crystal; functional; remark; thermochemical onset at 0 K [eV]
the gas-phase dissociative electron attachment e⁻ + MoCp(OMe)2 → MoCp(OMe) + OCH3⁻; PBE0-D3(BJ)//ωB97X-D3(BJ); not checked against measurements; 1.67
the gas-phase ion-pair formation e⁻ + InHFCl → InFCl⁺ + H⁻ + e⁻; ωB97M-V//ωB97X-D3(BJ); not checked against measurements; 10.64
SiClBr + F⁺ + 2e⁻ channel in the electron ionization of gas-phase SiFClBr; ωB97M-V//ωB97X-D3(BJ); not checked against measurements; 21.92
gas-phase dissociative electron attachment e⁻ + MoOCl(NEtMe) → MoOCl + NEtMe⁻; ωB97M-V//ωB97X-D3(BJ); "not checked against measurements; a ground state's spin is unsure"; 2.76
gas-phase dissociative electron attachment e⁻ + GeH2(vinyl) → GeH(vinyl) + H⁻; ωB97M-V//ωB97X-D3(BJ); not checked against measurements; 1.48
SiF3 + O⁺ + 2e⁻ channel in the electron ionization of gas-phase SiF3O; CCSD(T)//ωB97X-D3(BJ); not checked against measurements; 18.44
gas-phase ion-pair formation e⁻ + MoCl4(PMe3) → MoCl4⁻ + PMe3⁺ + e⁻; ωB97M-V//ωB97X-D3(BJ); not checked against measurements; 6.30
the gas-phase dissociative electron attachment e⁻ + RuOBr3 → RuBr3 + O⁻; B2GP-PLYP-D3(BJ)//ωB97X-D3(BJ); not checked against measurements; 3.37
dipolar dissociation (DD) channel e⁻ + Os(OH)4 → [OH]⁻ + [Os(OH)3]⁺ + e⁻ (gas phase); PBE0-D3(BJ)//ωB97X-D3(BJ); "not checked against measurements; a ground state's spin is unsure"; 9.28
dissociative electron capture by gaseous TiCl(OH)3 to give Ti(OH)3⁻ and atomic chlorine; ωB97M-V//ωB97X-D3(BJ); not checked against measurements; 3.88
Co(SiCl3)⁻ + CO⁺ ion-pair channel of gas-phase Co(SiCl3)(CO) under electron impact; PBE0-D3(BJ)//ωB97X-D3(BJ); "not checked against measurements; a ground state's spin is unsure"; 13.85
dissociative electron capture by gaseous AlHI to give AlH⁻ and atomic iodine; B2GP-PLYP-D3(BJ)//ωB97X-D3(BJ); not checked against measurements; 2.14